Cs2CdSnTeSe3 in Cmc2_1 by r2SCAN+D3(BJ)-ATM -> calculated band gap 2.07 eV
CoNi3Sn2 in P-3m1, (0001) in-plane biaxial strain of -1.2% by HSE06 -> calculated band gap 0.00 eV
Fe2Au5Si in Pbam by HISS (remark: not the ground state) -> calculated band gap 0.00 eV
Mg2Ir4InGe3 in P-4m2 by HSEsol -> calculated band gap 0.00 eV